With LDA, we obtain for C4 Mo2 Ta1 W1 in P3m1 a density of states within about 0.2 eV of the Fermi level of 0.330 states/eV per atom.

With CHGNet 0.3.0 (machine-learned potential), we obtain for CuAuBi2Te6 in Cm (+2.4% uniaxial strain along [001]) (remark: doubtful: it relaxed to a cell whose proportions differ from the given one's by over 8%) an energy relative to the unstrained cell of 0.555 meV/atom and a uniaxial stress, positive in tension of 0.188 GPa.

With r2SCAN, we obtain for Ba2 Mg1 O6 Se1 in Fm-3m a formation energy of -2.29 eV per atom.

Calculations on Cl7 F1 Ge2 Pb1 in Cm with rev-vdW-DF2 yield a formation energy of -1.18 eV per atom.

Calculations on Al7 As4 P1 Sb2 in R3m with BEEF-vdW yield an elastic constant C13 of 30.34 GPa, an elastic constant C33 of 128.3 GPa, an elastic constant C44 of 31.69 GPa, a Poisson's ratio (Hill average) of 0.251, a Vickers hardness (empirical estimate) of 5.545 GPa and a longitudinal speed of sound in a polycrystal of 5.538 km/s.

Calculations on 1T'-TaTe2 in C2/m with r2SCAN+D3(BJ) yield a density of states within about 0.2 eV of the Fermi level of 0.363 states/eV per atom.

Calculations on Ti3NbC2N2 in R3m (-1.5% uniaxial strain along [11-20]) with HSE06 yield a computed band gap of 0.00 eV.

Calculations on Ag1 As1 Sb2 Si2 in Cc with PET-OMat-S (machine-learned potential) yield a shear modulus (Hill average) of 18.84 GPa, a Young's modulus (Hill average) of 50.27 GPa, a Poisson's ratio (Hill average) of 0.335, a longitudinal speed of sound in a polycrystal of 3.910 km/s, a transverse speed of sound in a polycrystal of 1.949 km/s and an elastic Debye temperature of 217.2 K.

Calculations on Co2 Ir1 Ti3 in P-3m1 with r2SCAN (remark: doubtful: it includes the strain energy of another functional's geometry) yield a formation energy of -0.64 eV per atom.

Calculations on S1 Se2 Y2 in R3m (at the lattice parameters of Bi2SSe2) with r2SCAN+D3(BJ) yield an elastic constant C33 of 22.68 GPa, an elastic constant C44 of 4.94 GPa and a Poisson's ratio (Hill average) of 0.259.

Calculations on Co4 Ge4 V3 Zr1 in Pm with N12 yield a density of states within about 0.4 eV of the Fermi level of 0.909 states/eV per atom.

Calculations on La1 N2 in Fm-3m with r2SCAN yield a density of states within about 0.2 eV of the Fermi level of 1.393 states/eV per atom and a mean Fermi velocity of 3.020 10⁵ m/s.